Calculated properties

As at the O position (AsO) in Föppl-structure LiO (25% As doping) was studied in r2SCAN+SOC (remark: doubtful), where its net spin moment of the cell equals 0.040 μB and its largest spin moment on one atom equals 0.016 μB.